HSE06 gives the (1 1 0) Fe5Pt2PdNi2 surface (space group #47) (d_slab = 6.4 Å) (remark: doubtful: the cells may be in different spin or electronic states, so their differences needn't come from the stated change) a magnetic moment per atom of 1.9 μB/atom.
r2SCAN gives Sc3Cu3Se4S2 (space group #8) a mean atomic volume of 20 A^3/atom.
HSE12s gives the neutral point defect H_i in CaNi8 (space group #139) (calculated in a cell of 27 atoms) a total magnetization of the cell of 20.48 Bohr magnetons and a maximum site-projected spin moment of 0.988 Bohr magnetons.
PBEsol predicts that the point defect Pb_Bi (site 1 of 2) in rhombohedral BaBiO3 (on 1 of 6 sublattice sites) has a substitution energy of 0.6 eV.